{"formula": "p(2×2)-O/Ir(111) (0.25 ML, fcc hollow)", "case": "reacted CoCp(CO)2 (split into C6H5CoO (on Ir) and CO (on Ir)), at a coverage of 0.98/nm²", "xc": "r²SCAN on r²SCAN+rVV10 geometries", "remark": "other products may be lower", "work function after adsorption [eV]": 4.69}
{"formula": "Mo(110) slab with a p(2×1) array of O adatoms in threefold-coordinated hollows (½ monolayer)", "case": "reacted HfCp2Me2 (split into C11H13Hf (on O) and CH3 (on Mo)), at a coverage of 0.89/nm²", "xc": "r²SCAN on r²SCAN+rVV10 geometries", "remark": "other products may be lower", "work function after adsorption [eV]": 3.84}
{"formula": "clean Ru(0001)", "case": "intact adsorbed pyridine, at a coverage of 0.99/nm²", "xc": "r²SCAN on r²SCAN+rVV10 geometries", "work function after adsorption [eV]": 4.22}